Formula	System	Method	Remark	Result
ring-opening reaction of cyclo[C(CH2CH3)(O)CHCCHCHCH]* to adsorbed CH3CH2C(O)CHCCHCHCH over Ru(0001)	-	RPBE//rev-vdW-DF2	not checked against measurements	surface reaction energy ΔE, each adsorbate in its own cell -0.54 eV
amorphous MoO3 with 4.1 OH per nm² (a model of molybdenum's native oxide)	reaction Hf(OiPr)4 → Hf(OiPr)3* + OiPr* (Hf(OiPr)4 = tetraisopropoxohafnium), 1.46 nm² cell	optB88-vdW//r2SCAN+rVV10	not checked against measurements; one patch of a glass that a learned potential made	reaction energy with the products still adsorbed, referenced to the separated reactants -2.36 eV
Si(111) with a single hydrogen atom chemisorbed on each first-layer silicon atom	etch step (*Si)3Si• + F2(g) → (*Si)3SiF + F(g) (the dangling bond taking F from F2), 1.15 nm² cell	r2SCAN+rVV10	not checked against measurements; other bonds change too	energy of the separated products relative to the separated reactants -4.16 eV; ΔE (separated reactants → adsorbed products) -7.43 eV; desorption energy E_des of the volatile product 3.27 eV
CF3C(O)O* → CF3* + CO2* on Ir(211)	-	optB88-vdW//rev-vdW-DF2	not checked against measurements	surface reaction energy ΔE, each adsorbate in its own cell -0.01 eV